RaGdAgS₃ (space group #12) was studied in r2SCAN+rVV10 shifted to the HSE06 gap, where its long-wavelength limit of the optical refractive index n∞ equals 2.43, its electronic dielectric constant equals 5.90, its refractive index at 589 nm equals 2.61, its static electronic birefringence equals 0.025, its optical anisotropy Δn (589 nm) equals 0.083 and its direct absorption edge (α = 1 μm⁻¹) equals 2.57 eV.